{"compound": "gaseous Mo(iPr)F5⁻", "system": "doublet, anion of: pentafluoro(isopropyl)molybdenum", "method": "ωB97X-D3(BJ)", "minimum stockholder (Hirshfeld) spin population at an individual F atom": -0.01, "maximum Hirshfeld spin population ρs(F)": 0.06}
{"compound": "gaseous NbEtF4⁻", "system": "doublet, anion of: ethyltetrafluoroniobium", "method": "ωB97X-D3(BJ)", "minimum stockholder (Hirshfeld) spin population at an individual F atom": 0.00, "maximum Hirshfeld spin population ρs(F)": 0.06}